YPt2GaSi (yttrium platinum gallium silicide) [P4/nmm] by DFT (r2SCAN) → interband contribution to ε_2 at 0.5 eV 84, interband contribution to ε_2 at 0.75 eV 48, interband contribution to ε_2 at 1 eV 29, interband contribution to ε_2 at 1.25 eV 18, interband contribution to ε_2 at 1.5 eV 14, interband contribution to ε_2 at 2 eV 9.3